DFT results

LDA gives 1T-hafnium diselenide (-0.8% uniaxial strain along [11-20]) an E$_{strained}$ − E$_{unstrained}$ of 0.722 meV atom⁻¹ and a tension-positive uniaxial stress of -0.915 GPa.